First-principles data

crystal & space group & case & theory & remark & result & experimental value \\
\hline
tetragonal Co$_6$BSnPb & #129 & - & GGA-PBEsol & - & density 10.79 g/cm³; mean distance to the nearest neighbour 2.106 Å; lattice constant a 5.315 Å; lattice constant c 7.522 Å & - \\
cubic Lu$_3$Si & #221 & - & r²SCAN & - & density 10.13 g/cm³; mean distance to the nearest neighbour 3.177 Å; lattice constant a 4.492 Å; mean distance from the Lu site to its 12 nearest neighbours 3.177 Å & - \\
Cs2SO3 & P-3m1 & - & GGA-PBEsol & - & density 4.158 g/cm³; mean distance to the nearest neighbour 2.070 Å; lattice constant a 6.405 Å; lattice constant c 7.776 Å; mean distance from the S site to its 3 nearest neighbours 1.540 Å & - \\
monoclinic C$_6$H$_{21}$GaN$_3$P & #9 & - & rVV10 & - & density 1.378 g/cm³; mean distance to the nearest neighbour 1.212 Å; lattice constant a 12.95 Å; lattice constant b 11.10 Å; lattice constant c 8.047 Å; β of the conventional cell 100.5 ° & - \\
rhombohedral PtNi$_3$S$_6$ & #148 & R-3 order with 12% unlike pairs & r²SCAN & - & density 6.027 g/cm³; mean distance to the nearest neighbour 2.303 Å; lattice constant a 5.878 Å; lattice constant c 31.14 Å & - \\
CuP2MoSe6 & C2/c & - & r2SCAN+rVV10 & - & density 5.063 g/cm³; mean distance to the nearest neighbour 2.275 Å; lattice constant a 6.256 Å; lattice constant b 10.93 Å; lattice constant c 13.52 Å; β of the conventional cell 99.20 ° & - \\
tetragonal In$_3$Au$_2$P$_5$ & #123 & - & r²SCAN & - & density 7.050 g/cm³; mean distance to the nearest neighbour 2.480 Å; lattice constant a 3.596 Å; lattice constant c 16.27 Å; mean distance from the Au site to its 5 nearest neighbours 2.604 Å & - \\
cubic tetramanganese nitride & #221 & -1.5% biaxial strain in the (110) plane & GGA-PBEsol & doubtful & density 7.886 g/cm³; mean distance to the nearest neighbour 1.977 Å; shortest distance from Mn to its first shell of neighbours 1.817 Å; longest distance from Mn to its first shell of neighbours 2.636 Å; strain normal to the (110) plane 1.052 % & unstrained Mn4N (Pm-3m): density 6.789 g/cm³ (X-ray density) \\
monoclinic K$_2$PdHg$_2$Cl$_8$ & #12 & - & r2SCAN+rVV10 & - & density 4.322 g/cm³; mean distance to the nearest neighbour 2.470 Å; lattice constant a 11.17 Å; lattice constant b 6.619 Å; lattice constant c 9.493 Å; β of the conventional cell 107.9 ° & - \\
α-anhydrous magnesium chloride & #166 & - & rev-vdW-DF2 & - & density 2.383 g/cm³; mean distance to the nearest neighbour 2.506 Å; lattice constant a 3.630 Å; lattice constant c 17.43 Å; mean distance from the Mg site to its 6 nearest neighbours 2.506 Å & density 2.325 g/cm³ (hexagonal, observed), a = 3.632, c = 17.795 Å (chloromagnesite, 298 K, X-ray diffraction) \\
orthorhombic Cr$_5$Fe$_3$ & #65 & - & GGA-PBEsol & doubtful & density 8.124 g/cm³; mean distance to the nearest neighbour 2.403 Å; mean distance from the Cr site to its 12 nearest neighbours 2.543 Å & - \\
tetragonal ordered GaP$_{0.75}$As$_{0.25}$ & #121 & - & HSE & - & density 4.434 g/cm³; mean distance to the nearest neighbour 2.374 Å; lattice constant a 5.510 Å; lattice constant c 11.02 Å; mean distance from the As site to its 4 nearest neighbours 2.437 Å & - \\